We ran LDA on Hf2Zr4C3N3 (C2/m) and found that its density ρ is 9.287 g/cc, its average nearest-neighbor distance is 2.252 Å, its lattice parameter along the a axis is 12.15 Å, its b-axis lattice constant is 3.188 Å, its c lattice constant is 7.737 Å and its lattice angle β of the conventional cell is 107.4 deg.
When MgZnCdO3 (Cm) is calculated with PBEsol, the density ρ is 5.251 g/cc, the average nearest-neighbor distance is 2.003 Å, the lattice parameter along the a axis is 12.29 Å, the b-axis lattice constant is 3.360 Å, the c lattice constant is 7.885 Å and the lattice angle β of the conventional cell is 103.8 deg.
When Hf2Sn2S3Te4Se (Pm) is calculated with r2SCAN+D3(BJ), the density ρ is 6.259 g/cc, the average nearest-neighbor distance is 2.660 Å, the lattice parameter along the a axis is 6.846 Å, the b-axis lattice constant is 3.791 Å, the c lattice constant is 13.09 Å and the lattice angle β of the conventional cell is 90.80 deg.
When SnSi2Ge3N8 (Pm) is calculated with PBEsol, the density ρ is 4.838 g/cc, the average nearest-neighbor distance is 1.798 Å, the lattice parameter along the a axis is 8.026 Å, the b-axis lattice constant is 3.077 Å, the c lattice constant is 8.060 Å and the lattice angle β of the conventional cell is 119.5 deg.
When NaLiH2 (P4/mmm) is calculated with PBEsol, the density ρ is 1.195 g/cc, the average nearest-neighbor distance is 2.225 Å, the average nearest-neighbor distance around Li (CN = 6) is 2.230 Å and the average nearest-neighbor distance around Na (CN = 6) is 2.230 Å.
We ran PBEsol on CdHgTe2 (P-4m2) and found that its density ρ is 6.850 g/cc, its average nearest-neighbor distance is 2.815 Å, its average nearest-neighbor distance around Hg (CN = 4) is 2.822 Å and its average nearest-neighbor distance around Cd (CN = 4) is 2.813 Å.
We ran PBE on NaAu2 (P63/mmc) and found that its density ρ is 11.00 g/cc, its average nearest-neighbor distance is 2.946 Å, its lattice parameter along the a axis is 5.600 Å, its c lattice constant is 9.269 Å and its average nearest-neighbor distance around Na (CN = 16) is 3.333 Å.
When Sn4S6TeSe (Pm) is calculated with PBE+D3(BJ), the density ρ is 4.974 g/cc, the average nearest-neighbor distance is 2.603 Å, the lattice parameter along the a axis is 8.746 Å, the b-axis lattice constant is 3.760 Å, the c lattice constant is 8.895 Å and the lattice angle β of the conventional cell is 94.32 deg.